Computed values

monoclinic HfO2, Mo(Hf) defect, charge -2, spin 1, about C1 symmetry, nucleus: Hf with 7 O at 1.99 to 2.28 Å, 3.93 Å from the atom with the most spin
functional: DD-PBE0 on HSE06 geometries
remark: hardly checked against measurements for such a metal; this charge is never the stable one; the isotropic part lacks core polarization
isotropic hyperfine coupling constant of ¹⁷⁷Hf: 4.76 MHz
b(¹⁷⁷Hf) in A∥ = a + 2b: 0.31 MHz

hafnon (HfSiO4), H(i)–N(O) center, charge -1, spin 1/2, about C1 symmetry, nucleus: Hf with 8 O at 2.18 to 2.31 Å, with the most spin
functional: PBEsol on HSE06 geometries
remark: hardly checked against measurements for such a metal; this charge is never the stable one; not a gapped ground state in this method; the orbital term is left out, and may be large; the isotropic part lacks core polarization
isotropic hyperfine coupling constant of ¹⁷⁷Hf: -50.6 MHz
b(¹⁷⁷Hf) in A∥ = a + 2b: -12.0 MHz